{"formula": "monoclinic In5AsSb4", "sg": "C2/m", "case": "neutral In-on-Sb antisite (site 1 of 2), 30-atom supercell, elemental reference states", "xc": "r2SCAN meta-GGA", "remark": "doubtful: it includes the strain energy of another functional's geometry", "defect formation energy [eV]": 0.00}
{"formula": "trigonal intermetallic Ta2Nb(10-10) slab", "sg": "P-3m1", "case": "8.0 Å slab", "xc": "r2SCAN meta-GGA", "surface energy [J/m²]": 2.87}
{"formula": "Zn2NI", "sg": "Pnma", "case": "Te substituting for I, 1 in 8", "xc": "HSE06 hybrid DFT", "lattice constant a [Å]": 6.348, "lattice constant b [Å]": 6.270, "lattice constant c [Å]": 8.057, "mean distance from the doped site to its nearest neighbour [Å]": 2.835, "change in volume per atom [%]": -0.077}
{"formula": "Hg2NbF6", "sg": "P-31m", "case": "neutral F vacancy, 27-atom cell", "xc": "r²SCAN+SOC", "density of states within about 0.4 eV of the Fermi level [states/eV per atom]": 0.038}